DFT results

VTl<sub>2</sub>F<sub>6</sub> [Fm-3m, #225]
functional: PBEsol+DMFT
largest lasting magnetic moment of any d shell in the paramagnetic regime: 0.979 Bohr magnetons
maximum equal-time d-shell moment: 1.389 Bohr magnetons

SrMnTeO6 [P312]
functional: PBEsol+DMFT
largest lasting magnetic moment of any d shell in the paramagnetic regime: 2.965 Bohr magnetons
maximum equal-time d-shell moment: 3.165 Bohr magnetons

FeBa<sub>3</sub>N<sub>3</sub> [P6<sub>3</sub>/m, #176]
functional: PBEsol+DMFT
largest lasting magnetic moment of any d shell in the paramagnetic regime: 1.954 Bohr magnetons
maximum equal-time d-shell moment: 2.380 Bohr magnetons

CoIrRu [I4mm, #107]
functional: PBEsol+DMFT
largest lasting magnetic moment of any d shell in the paramagnetic regime: 0.501 Bohr magnetons
maximum equal-time d-shell moment: 1.591 Bohr magnetons

MnGeTe3 [R-3]
functional: PBEsol+DMFT
largest lasting magnetic moment of any d shell in the paramagnetic regime: 3.919 Bohr magnetons
maximum equal-time d-shell moment: 4.025 Bohr magnetons

Mn<sub>2</sub>LuGe<sub>2</sub> [I4/mmm, #139], (100)-oriented surface, 5.8 Å thin film
functional: PBEsol+DMFT
largest lasting magnetic moment of any d shell in the paramagnetic regime: 2.965 Bohr magnetons
maximum equal-time d-shell moment: 3.239 Bohr magnetons

Zr3FeN [Cmcm]
functional: PBEsol+DMFT
largest lasting magnetic moment of any d shell in the paramagnetic regime: 0.360 Bohr magnetons
maximum equal-time d-shell moment: 1.821 Bohr magnetons

BaMnPF [P4/nmm]
functional: PBEsol+DMFT
largest lasting magnetic moment of any d shell in the paramagnetic regime: 2.156 Bohr magnetons
maximum equal-time d-shell moment: 2.761 Bohr magnetons

Cr<sub>4</sub>ZnCuS<sub>8</sub> [F222, #22]
functional: PBEsol+DMFT
largest lasting magnetic moment of any d shell in the paramagnetic regime: 2.955 Bohr magnetons
maximum equal-time d-shell moment: 3.213 Bohr magnetons

GaFe<sub>2</sub>Ti [Fm-3m, #225]
functional: PBEsol+DMFT
largest lasting magnetic moment of any d shell in the paramagnetic regime: 0.589 Bohr magnetons
maximum equal-time d-shell moment: 1.853 Bohr magnetons
quasi-particle mass in units of the bare band mass: 1.711

CoRu<sub>3</sub>La<sub>2</sub> [R-3m, #166], neutral ruthenium-on-lanthanum antisite (Ru<sub>La</sub>), supercell of 24 atoms
functional: PBEsol+DMFT
largest lasting magnetic moment of any d shell in the paramagnetic regime: 0.748 Bohr magnetons
maximum equal-time d-shell moment: 1.669 Bohr magnetons

ZnTi<sub>3</sub>O [Cmcm, #63]
functional: PBEsol+DMFT
largest lasting magnetic moment of any d shell in the paramagnetic regime: 0.199 Bohr magnetons
maximum equal-time d-shell moment: 1.653 Bohr magnetons